Computed values

- Ba₂HfTe₂S₂ (No. 139): r²SCAN+rVV10 V_zz(Ba) 1.70 ×10²¹ V/m², Ba-site field-gradient asymmetry parameter 0.00, unsigned quadrupole coupling constant (QCC) of Ba 9.71 MHz, highest NQR transition frequency for Ba 4.85 MHz, V_zz(Hf) 8.76 ×10²¹ V/m², Hf-site field-gradient asymmetry parameter 0.00
- TaNi2B2 (Cmc21): r²SCAN V_zz(Ta) -6.11 ×10²¹ V/m², Ta-site field-gradient asymmetry parameter 0.71, unsigned quadrupole coupling constant (QCC) of Ta 468 MHz, highest NQR transition frequency for Ta 95.0 MHz
- Ca3SbTe (Cmce): r²SCAN+rVV10 V_zz(Sb) 7.88 ×10²¹ V/m², Sb-site field-gradient asymmetry parameter 0.09, unsigned quadrupole coupling constant (QCC) of Sb 103 MHz, highest NQR transition frequency for Sb 31.0 MHz, V_zz(Te) 8.72 ×10²¹ V/m², Te-site field-gradient asymmetry parameter 0.25
- CsLuTe3O8 (R-3): r²SCAN V_zz(Cs) -8.97 ×10²¹ V/m², Cs-site field-gradient asymmetry parameter 0.00, unsigned quadrupole coupling constant (QCC) of Cs 0.744 MHz, highest NQR transition frequency for Cs 0.159 MHz, V_zz(Te) -50.3 ×10²¹ V/m², Te-site field-gradient asymmetry parameter 0.66
- Rh₃Pt₈Cu₂ (No. 2): r²SCAN V_zz(Cu) 0.51 ×10²¹ V/m², Cu-site field-gradient asymmetry parameter 0.56, unsigned quadrupole coupling constant (QCC) of Cu 2.69 MHz, highest NQR transition frequency for Cu 1.41 MHz
- Sr₆ZnGa₃ (No. 11): r²SCAN V_zz(Zn) -4.11 ×10²¹ V/m², Zn-site field-gradient asymmetry parameter 0.38, unsigned quadrupole coupling constant (QCC) of Zn 12.1 MHz, highest NQR transition frequency for Zn 3.54 MHz
- Sc4PdAg2Ga (R-3m): r²SCAN V_zz(Pd) -0.73 ×10²¹ V/m², Pd-site field-gradient asymmetry parameter 0.00, unsigned quadrupole coupling constant (QCC) of Pd 11.7 MHz, highest NQR transition frequency for Pd 3.51 MHz, V_zz(Ag) 0.09 ×10²¹ V/m², Ag-site field-gradient asymmetry parameter 0.00
- K₂CdAu₄S₄ (No. 72): r²SCAN V_zz(K) 0.64 ×10²¹ V/m², K-site field-gradient asymmetry parameter 0.50, unsigned quadrupole coupling constant (QCC) of K 0.929 MHz, highest NQR transition frequency for K 0.484 MHz, V_zz(Cd) 6.22 ×10²¹ V/m², Cd-site field-gradient asymmetry parameter 0.85